| formula | symmetry | system | theory | result | lab value |
|---|---|---|---|---|---|
| hexagonal As2 Li2 Mg1 | P6$_3$mc | - | r2SCAN+rVV10 | gravimetric O$_2$ uptake in the first step 8.5 % | - |
| CuPd2F6 | P21/c | (10-2) surface | r2SCAN+rVV10 | surface energy 0.73 J m-2 | - |
| monoclinic Ag2 Rb8 S8 W1 | C2 | - | HSE06 hybrid DFT | computed minimum direct band gap 1.94 eV; computed band gap in the presence of spin-orbit coupling 1.84 eV | - |
| triclinic Ge1 La1 P2 | P-1 | - | r2SCAN+rVV10 | ΔH$_f$ -0.86 eV/atom | - |
| hexagonal As1 Co1 Pd1 | P-62m | - | r2SCAN meta-GGA | bulk modulus K 187 GPa | - |
| CoTiO3F | Cc | - | r2SCAN+U | ΔH$_f$ -2.43 eV/atom | - |
| tetragonal O2 V1 | I-4 | - | r2SCAN+U | ΔH$_f$ -2.34 eV/atom | O2 V1 (alpha, monoclinic, P21/c): formation enthalpy -717.6 kJ/mol (298 K) |
| AuZn2 | I4/mmm | - | the learned potential PET-MAD, at its own relaxed structure and not DFT's | mean atomic volume of the MLFF-optimized structure 15.32 Å^3/atom; formation energy from a machine learning potential at its own optimized geometries -0.194 eV/atom; MLIP energy above competing phases (MLIP-relaxed structures) 16 meV per atom | - |